Calculated properties

| crystal | symmetry | system | method | remark | result |
|---|---|---|---|---|---|
| CrTi2Te4 | - | (110) film, about 7 Å thick, orientation given in the ordered crystal's axes, with selenium in place of the outermost tellurium | DFT-r2SCAN | - | density of states N(E) averaged over approximately EF ± 0.2 eV 0.272 states/eV per atom; spin polarization ratio near the Fermi energy 99.98 %; maximum atom-resolved spin moment 3.742 μ_B |
| delafossite YCuO2 | R-3m | Nb incorporated on the Cu sublattice, doped with 14.3% niobium | PBEsol+DMFT | doubtful: the cells may differ in a second way, such as a distortion that only some of them made, so their differences needn't come from the stated change | largest long-lived d-shell local moment in the paramagnetic state 1.604 μ_B; largest instantaneous d-electron local moment 2.024 μ_B |